Compound & Space group & Case & Theory & Remark & Result \\
\hline
YScPd$_{4}$Sn$_{2}$(11-20) slab & R-3m, rhombohedral & d$_{slab}$ = 4.6 Å & PBEsol & - & calculated E$_{g}$ 0.00 eV \\
CoAl$_{5}$(11-20) slab & P-3m1, trigonal & d$_{slab}$ = 8.4 Å & HSE06 & - & spin polarization near E$_{F}$ 7.30 %; highest spin moment of any atom 1.764 Bohr magnetons \\
YMn2PN(100) & Cmcm, No. 63 & 5.4-Å-thick slab & r²SCAN & - & work function φ 3.62 eV \\
Ta$_{6}$AlGe & Pm-3, cubic & In substitutional on Ge (InGe), 1 of 4 replaced & MACE-MPA-0 (machine-learned potential) & - & substitutional energy 1.51 eV \\
Cr$_{2}$Pd$_{3}$Pt$_{3}$ & Fmmm, orthorhombic & - & PBEsol & - & formation energy per atom -0.16 eV/atom \\
La$_{3}$AlO & Pm-3m, cubic & neutral Al on the La site (AlLa), 40 atoms per supercell & AM05 & - & DOS near E$_{F}$ (about ±0.4 eV) 0.730 states/eV per atom \\
LiYCu$_{2}$P$_{2}$(10-10) slab & P-3m1, trigonal & d$_{slab}$ = 13.6 Å & BEEF-vdW & - & DOS near E$_{F}$ (about ±0.2 eV) 0.102 states/eV per atom \\
Pd$_{5}$Ag$_{2}$(001) slab & C2/c, monoclinic & d$_{slab}$ = 7.1 Å & HSE06 & - & calculated E$_{g}$ 0.00 eV \\
SrPd$_{4}$Ag & F-43m, cubic & Ca substitutional on Sr (CaSr), 1 of 4 replaced & PBEsol & - & substitutional energy -0.32 eV \\
Ca2SnO4 & Pbam & C substituting for O (5-fold site), 1 in 32 & rev-vdW-DF2 & - & cell spin magnetic moment 2 Bohr magnetons; highest spin moment of any atom 0.789 Bohr magnetons \\
Sc3Pd2Ni & P-3m1 & - & r²SCAN & - & DOS near E$_{F}$ (about ±0.4 eV) 0.657 states/eV per atom \\
ScPd$_{2}$Ni & P4/mmm, tetragonal & neutral Pd on the Sc site (PdSc), 32 atoms per supercell, pure elements as reference & HSE06 & doubtful: it includes the strain energy of another functional's geometry & formation energy 0.43 eV \\
Ca$_{3}$Pd$_{2}$As$_{4}$ & C2/m, monoclinic & neutral Ca monovacancy (VCa) (site 1 of 2), 36 atoms per supercell & PBEsol & doubtful & DOS near E$_{F}$ (about ±0.4 eV) 0.385 states/eV per atom \\
CrN & I4/mmm, tetragonal & Mn substitutional on Cr (MnCr), 1 of 16 replaced & HSE06 & doubtful: the k-mesh, or the interpolation on it, may be too coarse & calculated gap between the highest occupied and lowest unoccupied levels 0.000 eV \\
Bi$_{2}$InO$_{4}$F & C2/m, monoclinic & - & r²SCAN+D3(BJ) & - & volume 13.9 A^3/atom \\
Li4Hf3TiRh4Pb4 & P-43m & - & r²SCAN & - & harmonic average of the effective mass of holes over crystal directions 0.569 m_0; median optical transition energy 3.082 eV; formation energy referenced to the F-43m phases of LiHfRhPb and LiTiRhPb 0.622 meV per atom \\
Pd7Cu3 & C2/m & neutral Pd vacancy (site 2 of 4), 30-atom cell & HSE06 & - & DOS near E$_{F}$ (about ±0.4 eV) 0.605 states/eV per atom \\
NbAu2 & P6/mmm & Cr substituting for Nb, 1 in 9 & r²SCAN+rVV10 & - & DOS near E$_{F}$ (about ±0.4 eV) 0.388 states/eV per atom; spin polarization near E$_{F}$ 13.83 %; cell spin magnetic moment 3.285 Bohr magnetons; highest spin moment of any atom 3.761 Bohr magnetons \\
HfZr$_{2}$Ru$_{3}$Co$_{3}$Al$_{3}$ & Imm2, orthorhombic & - & r²SCAN & - & crystallographic density D$_{x}$ 8.833 g cm⁻³; average nearest-neighbor distance 2.650 Å; unit-cell parameter a 4.338 Å; b 13.02 Å; c lattice constant 6.136 Å; average distance d$_{avg}$ from Hf to the 8 nearest atoms 2.651 Å \\
HfZrGe$_{2}$As$_{2}$ & P4mm, tetragonal & Si substitutional on As (SiAs) (5-fold site), 1 of 8 replaced & PBEsol & - & substitutional energy 1.25 eV \\
Mg$_{3}$Y$_{3}$CuGe$_{2}$ & P-62m, hexagonal & - & rev-vdW-DF2 & - & DOS near E$_{F}$ (about ±0.4 eV) 0.389 states/eV per atom \\
Ru$_{5}$PdGa$_{6}$(001) slab & Immm, orthorhombic & d$_{slab}$ = 19.1 Å & vdW-DF3-opt1 & - & DOS near E$_{F}$ (about ±0.2 eV) 0.765 states/eV per atom \\
HfZr$_{2}$SnSe$_{8}$ & P-3m1, trigonal & vanadium substitutional on Hf, 1 of 4 replaced & HSE06+D3(BJ) & doubtful: it includes the strain energy of another functional's geometry & substitutional energy 2.76 eV \\
Be3Nb & R-3m & - & LAK & - & DOS near E$_{F}$ (about ±0.4 eV) 0.257 states/eV per atom \\
Mo$_{6}$IrPt & Pm-3, cubic & Cu substitutional on Ir (CuIr), 1 of 4 replaced & PET-OMat-S (machine-learned potential) & - & substitutional energy 1.09 eV \\
CoIr5Cu2Al6 & Pm & - & PBEsol & - & crystallographic density D$_{x}$ 11.36 g cm⁻³; average nearest-neighbor distance 2.559 Å; unit-cell parameter a 4.754 Å; b 2.749 Å; c lattice constant 14.73 Å; conventional unit cell angle β 96.27 ° \\
HfZr$_{4}$Se$_{7}$Te$_{3}$ & P3m1, trigonal & - & LDA & doubtful: the average over energy may be far from the value at the Fermi level itself, and can even change the other way & DOS near E$_{F}$ (about ±0.4 eV) 0.268 states/eV per atom \\
Rb$_{2}$As$_{3}$ & Fmmm, orthorhombic & neutral As monovacancy (VAs) (site 2 of 2), 30 atoms per supercell & r²SCAN & - & cell spin magnetic moment 1 Bohr magnetons; highest spin moment of any atom 0.156 Bohr magnetons \\
Co2PdAu5Ni6 & C2 & - & HSE06 & doubtful: it includes the strain energy of another functional's geometry & formation energy per atom -0.07 eV/atom \\
La$_{2}$Ni$_{2}$GeSi & P4mm, tetragonal & - & HSE06 & - & DOS near E$_{F}$ (about ±0.4 eV) 0.525 states/eV per atom \\
Co$_{5}$Ga$_{6}$(001) slab & Immm, orthorhombic & d$_{slab}$ = 6.0 Å & HSE06 & - & calculated E$_{g}$ 0.00 eV \\
Ti$_{2}$Sn & - & (10-10)-cut slab, t ≈ 8 Å, outermost Sn atoms replaced with Ga & WC & - & magnetization M 0.13 μB/atom \\